DFT results

At the HSE06 level, a defect pair of Cl incorporated on the O sublattice and C incorporated on the O sublattice in monoclinic ZrO2 (charge 0, spin 1/2, on the O site with 4 Zr at a mean 2.21 Å and the O site with 3 Zr at a mean 2.09 Å, about C1 symmetry, nucleus: Zr with 5 O at 2.06 to 2.26 Å, 1 C at 2.31 Å and 1 Cl at 2.43 Å, 2.31 Å from the atom with the most spin) (remark: this charge is never the stable one) shows a ⁹¹Zr quadrupole coupling constant CQ of -25.1 MHz, an EFG asymmetry (Vxx − Vyy)/Vzz of 0.58, an atomic spin population (Voronoi partitioning) of 0.039 electrons, a spin-up minus spin-down s occupation in the atom's PAW sphere of 0.004 electrons, a p-orbital spin population in the atom's PAW sphere of 0.002 electrons and an atomic d spin population ρd (PAW sphere) of 0.026 electrons.
At the DD-PBE0 on HSE06 geometries level, Ti on Hf's site next to Zr on Hf's site in HfO2 (space group Pca21) (charge -2, spin 1, about C1 symmetry, nucleus: Zr with 7 O at 2.03 to 2.35 Å, part of the defect, 3.67 Å from the atom with the most spin) (remark: not checked against measurements; the electron may be partly the host's own) shows a ⁹¹Zr quadrupole coupling constant CQ of 18.4 MHz.
At the DD-PBE0 on HSE06 geometries level, a defect pair of N incorporated on the O sublattice and Al incorporated on the Zr sublattice in ordered Hf0.5Zr0.5O2 (space group Pc, No. 7) (polar orthorhombic phase, Hf and Zr in alternate (001) planes, charge +3, spin 1/2, on the O site with 1 Hf and 2 Zr at a mean 2.11 Å, about C1 symmetry, nucleus: Zr with 7 O at 2.09 to 2.30 Å, 3.01 Å from the atom with the most spin) shows a ⁹¹Zr quadrupole coupling constant CQ of 21.9 MHz and an atomic spin population (Voronoi partitioning) of 0.002 electrons.
At the DD-PBE0 on HSE06 geometries level, a defect pair of Zr incorporated on the Si sublattice and S incorporated on the O sublattice in low quartz (SiO2) (charge +1, spin 1/2, about C1 symmetry, nucleus: Zr with 5 O at 1.90 to 2.57 Å and 1 S at 2.75 Å, part of the defect, 2.75 Å from the atom with the most spin) shows a ⁹¹Zr quadrupole coupling constant CQ of -81.0 MHz and an atomic spin population (Voronoi partitioning) of -0.011 electrons.
At the r²SCAN on HSE06 geometries level, a defect pair of Zr incorporated on the La sublattice and N incorporated on the O sublattice in hexagonal La2O3 (space group P-3m1, No. 164) (charge +3, spin 1/2, on the O site with 4 La at a mean 2.39 Å, about C1 symmetry, nucleus: Zr with 5 O at 2.08 to 2.17 Å and 1 N at 2.25 Å, part of the defect, 2.25 Å from the atom with the most spin) shows a ⁹¹Zr quadrupole coupling constant CQ of -34.6 MHz and an atomic spin population (Voronoi partitioning) of -0.003 electrons.
According to r²SCAN on HSE06 geometries, a defect pair of Zr incorporated on the Al sublattice and Ge incorporated on the Al sublattice in α-Al2O3 (charge -1, spin 1/2, about C3 symmetry, nucleus: Zr with 6 O at 2.01 to 2.18 Å, part of the defect, 2.68 Å from the atom with the most spin) has a ⁹¹Zr quadrupole coupling constant CQ of -9.99 MHz and an atomic spin population (Voronoi partitioning) of 0.192 electrons.
According to r²SCAN on HSE06 geometries, the Si vacancy in ZrSiO4 (space group I4_1/amd, No. 141) (charge 0, spin 1, about C1 symmetry, nucleus: Zr with 8 O at 1.97 to 2.37 Å, 4.27 Å from the atom with the most spin) (remark: a lower, rearranged state exists; the state is in doubt) has a ⁹¹Zr quadrupole coupling constant CQ of -43.9 MHz and an atomic spin population (Voronoi partitioning) of 0.004 electrons.
According to r²SCAN on HSE06 geometries, C on N's site next to Zr on Al's site in wurtzite AlN (space group P63mc) (charge -1, spin 1/2, about Cs symmetry, nucleus: Zr with 4 N at 2.09 to 2.78 Å and 1 C at 2.14 Å, part of the defect and with the most spin) (remark: not checked against measurements) has a ⁹¹Zr quadrupole coupling constant CQ of -22.4 MHz.